DFT results

crystal, system, method, remark, Em for migration 10 Å away from the lowest-energy site [eV]
an extra Rh atom in amorphous TeO2, "charge +1, mean over cells", r2SCAN, not checked against measurements; a learned potential made the glass; a lower path may be missing, 2.50
amorphous SiOₓ (x = 1.75) containing one interstitial La atom, "charge q = +1, average of all cells", DD-PBE0 on r²SCAN geometries, not checked against measurements; the glass is a bond-switching model; a lower path may be missing, 3.09
an extra Ir atom in amorphous SiBCN with 8% H, "charge 0, mean over cells", PBEsol on r²SCAN geometries, "not checked against measurements; the glass is a bond-switching model; the guest binds to a flaw of the glass in some cells; charge or spin leaves the guest in some cells; an electronic state is unsure; may be too low, as a lower state was found; a lower path may be missing", 5.51
an extra Na atom in amorphous HfAl2O5, "charge +1, mean over cells", DD-PBE0 on r²SCAN geometries, not checked against measurements; a learned potential made the glass; a lower path may be missing, 2.32
excess K atom in non-crystalline ZnSnO3, "charge q = +1, average of all cells", HSE06 on r²SCAN geometries, not checked against measurements; a learned potential made the glass, 2.65
single Ni interstitial in borosilicate glass containing four B per 15 Si atoms, "charge q = +1, average of all cells", DD-PBE0 on r²SCAN geometries, not checked against measurements; the glass is a bond-switching model, 0.69
excess La atom in non-crystalline Si4O5N2, "charge q = +1, average of all cells", HSE06 on r²SCAN geometries, not checked against measurements; a learned potential made the glass; a lower path may be missing, 4.12
interstitial Ti in porous organosilicate glass (SiCOH) (methyl:Si ratio 2:3), "charge q = 0, average of all cells", r2SCAN, not checked against measurements; the glass is a bond-switching model; charge or spin leaves the guest in some cells; a lower path may be missing; a saddle is unconfirmed, 2.87
an extra Mo atom in amorphous Al3O3N, "charge 0, mean over cells", PBEsol on r²SCAN geometries, not checked against measurements; a learned potential made the glass, 3.27
excess Ni atom in non-crystalline GeO2, "charge q = +2, average of all cells", r2SCAN, not checked against measurements; a learned potential made the glass, 1.57
excess Co atom in non-crystalline Ge2As3Se5, "charge q = +1, average of all cells", HSE06 on r²SCAN geometries, not checked against measurements; a learned potential made the glass; the guest binds to a flaw of the glass in some cells, 1.11
excess Pd atom in non-crystalline HfO2, "charge q = 0, average of all cells", PBEsol on r²SCAN geometries, "not checked against measurements; a learned potential made the glass; may be too low, as a lower state was found", 2.09